Calculated properties

AgCu2Ga (space group P4/mmm, No. 123) / PBEsol / elastic constant C13: 130.9 GPa / elastic constant C33: 149.6 GPa / elastic constant C44: 73.44 GPa / Hill-averaged Poisson ratio: 0.378 / longitudinal wave velocity of the polycrystalline aggregate: 4.426 km s⁻¹ / vt (polycrystal): 1.962 km s⁻¹
FeCo4Ni (space group P3m1, No. 156) / PBEsol / elastic constant C13: 114.3 GPa / elastic constant C33: 399.5 GPa / elastic constant C44: 71.32 GPa / maximum spin magnetic moment on a single atom: 2.130 Bohr magnetons / Hill-averaged Poisson ratio: 0.321 / longitudinal wave velocity of the polycrystalline aggregate: 6.010 km s⁻¹
WCu2In (space group P4/mmm, No. 123) / HSE06 / elastic constant C13: 132.2 GPa / elastic constant C33: 162.6 GPa / elastic constant C44: 104.5 GPa / Hill-averaged Poisson ratio: 0.314 / longitudinal wave velocity of the polycrystalline aggregate: 4.510 km s⁻¹ / vt (polycrystal): 2.349 km s⁻¹
LiHfNO (space group P-6m2, No. 187) / LDA / elastic constant C13: 67.47 GPa / elastic constant C33: 549.3 GPa / elastic constant C44: 103.8 GPa / Hill-averaged Poisson ratio: 0.333
CsRhTe2 (space group R-3m, No. 166) / PBEsol / elastic constant C13: 27.70 GPa / elastic constant C33: 57.59 GPa / elastic constant C44: 24.35 GPa / Hill-averaged Poisson ratio: 0.274 / longitudinal wave velocity of the polycrystalline aggregate: 3.391 km s⁻¹ / vt (polycrystal): 1.893 km s⁻¹
ordered Sr0.5Ca0.5O (space group R-3m, No. 166) / AM05 / elastic constant C13: 55.74 GPa / elastic constant C33: 193.3 GPa / elastic constant C44: 70.16 GPa / Hill-averaged Poisson ratio: 0.225 / longitudinal wave velocity of the polycrystalline aggregate: 6.657 km s⁻¹ / vt (polycrystal): 3.967 km s⁻¹
AgAl2AsSe2 (space group I-4m2, No. 119) / PBEsol / elastic constant C13: 53.94 GPa / elastic constant C33: 90.00 GPa / elastic constant C44: 25.65 GPa / Hill-averaged Poisson ratio: 0.344 / longitudinal wave velocity of the polycrystalline aggregate: 4.536 km s⁻¹ / vt (polycrystal): 2.213 km s⁻¹
BaIrNiGa (space group R3m, No. 160) / PBEsol / elastic constant C13: 31.48 GPa / elastic constant C33: 112.7 GPa / elastic constant C44: 7.42 GPa / polarization-averaged intraband plasma energy: 2.215 eV / intraband plasma frequency ωp (E ∥ ab): 2.582 eV / bare c-axis plasma frequency ωp,c: 1.176 eV